Computed values

crystal  system  theory  remark  result
attack by HF2⁻(aq) on the SiON model cluster Si(OSiH3)2(OH)-NHSiH3 with rupture of the Si–N bond  extra explicit waters: 3, etchant: 1 M, mechanism: associative  r²SCAN-D4/SMD//B3LYP-D4  this method missed its lab check  ΔG(separated reactants → reactant complex) at 25 °C 9.8 kJ/mol; activation free energy from the separated reactants to the first transition state (Si–F bond formation) at 25 °C 49.6 kJ/mol; Gibbs free energy change for forming the intermediate adduct from the separated reactants at 25 °C 3.4 kJ/mol; Gibbs free energy of TS2 (Si–N bond cleavage) relative to the separated reactants at 25 °C 7.2 kJ/mol; Gibbs energy ΔG of the post-reactive complex relative to the reactants at infinite separation (25 °C) -21.0 kJ/mol
OH⁻ attack on a Ga(OH)2(H2O)-PH2 cluster representing GaP with Ga–P bond rupture in aqueous medium  1 further explicit water, etchant at 1 mol/L, hydrolysis  r²SCAN-D4/SMD//B3LYP-D4  this method missed its lab check; includes the metal's uptake of water; the metal may hold too few waters; with so few waters the separated reactants lie too high, so the etchant seems too reactive  ΔG(separated reactants → reactant complex) at 25 °C -79.4 kJ/mol; relative Gibbs free energy of TS1 (Ga-O bond making, Ga-P bond breaking, 25 °C, separated reactants = 0) 19.2 kJ/mol; Gibbs energy of the intermediate relative to the separated reactants (with the bond broken and no new group other than water on the metal, 25 °C) -8.8 kJ/mol; Gibbs energy ΔG of the post-reactive complex relative to the reactants at infinite separation (25 °C) -87.5 kJ/mol
HF2⁻-mediated Si–N bond breaking in the Si(NH2)2(OH)-N(SiH3)2 cluster model of silicon nitride in water  extra explicit waters: 3, etchant: 1 M, mechanism: associative  ωB97M-V/SMD//B3LYP-D4  this method missed its lab check  ΔG(separated reactants → reactant complex) at 25 °C 16.9 kJ/mol; activation free energy from the separated reactants to the first transition state (Si–F bond formation) at 25 °C 36.7 kJ/mol; Gibbs energy change from the separated reactants to the first intermediate (adduct) at 25 °C -16.9 kJ/mol; G_rel of intermediate 2 (adduct, 25 °C, reference: reactants at infinite separation) 27.2 kJ/mol; G(TS3, H transfer) − G(isolated reactants) at 25 °C 44.5 kJ/mol; free energy of adduct intermediate IM3 with respect to the isolated reactants at 25 °C 34.9 kJ/mol
the aqueous cleavage of the Si-O bond of Si(OH)2F-OSiH3 (a cluster model of SiO2) by OH⁻  no further explicit waters, etchant at 1 mol/L, associative path  ωB97M-V/C-PCM//B3LYP-D4  this method missed its lab check; with so few waters the separated reactants lie too high, so the etchant seems too reactive  ΔG(separated reactants → reactant complex) at 25 °C -87.6 kJ/mol; activation free energy ΔG‡ from the isolated reactants to TS1 at 25 °C (H transfer with formation of the Si-O bond) -38.6 kJ/mol; Gibbs free energy change for forming the intermediate adduct from the separated reactants at 25 °C -107.5 kJ/mol; Gibbs free energy of TS2 (Si–O bond cleavage) relative to the separated reactants at 25 °C -65.5 kJ/mol; Gibbs energy ΔG of the post-reactive complex relative to the reactants at infinite separation (25 °C) -82.7 kJ/mol
OH⁻ attack on a Si(OSiH3)2(OH)-OSiH3 cluster representing SiO2 with Si–O bond rupture in aqueous medium  extra explicit waters: 3, etchant: 1 M, mechanism: associative  DLPNO-CCSD(T)/CBS//B3LYP-D4 plus ωB97M-V/SMD solvation  this method missed its lab check  ΔG(separated reactants → reactant complex) at 25 °C -23.0 kJ/mol; ΔG‡(TS1) relative to separated reactants (Si–O formation + 2 H transfers, 25 °C) 57.3 kJ/mol; Gibbs free energy change for forming the intermediate adduct from the separated reactants at 25 °C 1.8 kJ/mol; Gibbs free energy of TS2 (Si–O bond cleavage) relative to the separated reactants at 25 °C 32.7 kJ/mol; Gibbs energy ΔG of the post-reactive complex relative to the reactants at infinite separation (25 °C) -8.8 kJ/mol
the aqueous cleavage of the Si-Si bond of SiH2(OH)-Si(SiH3)2GeH3 (a cluster model of SiGe) by water  3 further explicit waters, in pure water, direct path with no adduct  PBE0-D3(BJ)/SMD//B3LYP-D4  this method missed its lab check  ΔG(separated reactants → reactant complex) at 25 °C 10.5 kJ/mol; G_rel of TS1 (Si-O formation, Si-Si scission, H transfer, T = 25 °C, isolated reactants as zero) 72.0 kJ/mol; relative free energy of the post-cleavage intermediate carrying a new group on its center (25 °C, sum of isolated reactants set to zero) 48.9 kJ/mol; G(TS2) − G(separated reactants) for H transfer at 25 °C 50.1 kJ/mol; Gibbs energy ΔG of the post-reactive complex relative to the reactants at infinite separation (25 °C) -55.4 kJ/mol
the aqueous cleavage of the Si-O bond of Si(OH)2-O in the ring Si(OH)2O(Si(OH)2O)2 (a cluster model of strained SiO2) by water  3 further explicit waters, in pure water, associative path  ωB97M-V/SMD//B3LYP-D4  this method missed its lab check  ΔG(separated reactants → reactant complex) at 25 °C -5.1 kJ/mol; Gibbs free energy change for forming the intermediate adduct from the separated reactants at 25 °C 73.5 kJ/mol; ΔG(TS2, Si–O cleavage + H transfer) vs. separated reactants at 25 °C 81.2 kJ/mol; Gibbs energy ΔG of the post-reactive complex relative to the reactants at infinite separation (25 °C) 6.4 kJ/mol
the aqueous cleavage of the Ge-Ge bond of Ge(GeH3)(SiH3)(OH)-GeH3 (a cluster model of SiGe) by HF  3 further explicit waters, etchant at 1 mol/L, direct path with no adduct  ωB97M-V/SMD//B3LYP-D4  this method missed its lab check  ΔG(separated reactants → reactant complex) at 25 °C 18.0 kJ/mol; free-energy barrier from the separated reactants for Ge–F bond formation and Ge–Ge bond cleavage with 2 hydrogen transfers at 25 °C 131.5 kJ/mol; Gibbs energy ΔG of the post-reactive complex relative to the reactants at infinite separation (25 °C) 4.0 kJ/mol
zinc–oxygen bond breaking in Zn(OH)(H2O)2–OZn(OH)(H2O)2 on reaction with HCl in water (cluster model of an oxide of indium, gallium, zinc or tin, for example IGZO or ITO)  via initial addition of the incoming ligand to the metal, 1 M etchant as a preformed complex, 3 added explicit waters  r²SCAN-D4/SMD//B3LYP-D4  this method missed its lab check; includes the metal's uptake of water; the metal may hold too few waters; forms with a further bridge, which can be much lower, were left out  ΔG(separated reactants → reactant complex) at 25 °C -62.6 kJ/mol; relative Gibbs free energy of TS1 (Zn-Cl bond making, Zn-O bond breaking, 25 °C, separated reactants = 0) -51.2 kJ/mol; ΔG(INT) relative to isolated reactants (bond unbroken, new metal-bound group other than H₂O, T = 25 °C) -88.4 kJ/mol; Gibbs energy of the second transition state relative to the separated reactants (Zn-O forms and Zn-O breaks, 25 °C) -45.1 kJ/mol; Gibbs energy ΔG of the post-reactive complex relative to the reactants at infinite separation (25 °C) -74.9 kJ/mol
aqueous cleavage of the Sn-O bond of Sn(CH3)(OH)2-OSn(OH)2CH3 (a cluster model of a tin-oxo resist) by water  +3 explicit H2O, pure H2O, hydrolysis  LC-ωPBE-D3(BJ)/SMD//B3LYP-D4  this method missed its lab check; includes the metal's uptake of water; the metal may hold too few waters; forms with a further bridge, which can be much lower, were left out  ΔG(separated reactants → reactant complex) at 25 °C 4.1 kJ/mol; Gibbs energy of the activated complex for tin–oxygen bond rupture minus that of the isolated reactants at 25 °C 20.5 kJ/mol; Gibbs energy ΔG of the post-reactive complex relative to the reactants at infinite separation (25 °C) 11.2 kJ/mol
wet chemical oxidation of the Ga-Sb bond in GaSb (cluster model Ga(OH)2(H2O)-SbH2) by aqueous Br2  3 further explicit waters, etchant at 1 mol/L  LC-ωPBE-D3(BJ)/SMD//B3LYP-D4  this method missed its lab check; includes the metal's uptake of water; the metal may hold too few waters  ΔG(separated reactants → reactant complex) at 25 °C 38.3 kJ/mol; Gibbs energy ΔG of the post-reactive complex relative to the reactants at infinite separation (25 °C) -271.7 kJ/mol
Si–C bond cleavage by HF in the low-k organosilicate cluster model SiF3-CH3 in aqueous solution  extra explicit waters: 3, etchant: 1 M, mechanism: associative  PBE0-D3(BJ)/SMD//B3LYP-D4  this method missed its lab check  ΔG(separated reactants → reactant complex) at 25 °C 32.3 kJ/mol; ΔG‡(TS1) relative to separated reactants (Si–F formation + 2 H transfers, 25 °C) 47.1 kJ/mol; Gibbs free energy change for forming the intermediate adduct from the separated reactants at 25 °C 30.4 kJ/mol; Gibbs energy of the second transition state relative to the separated reactants (Si-O forms, Si-C breaks and 2 H transfers, 25 °C) 139.0 kJ/mol; Gibbs energy ΔG of the post-reactive complex relative to the reactants at infinite separation (25 °C) -58.8 kJ/mol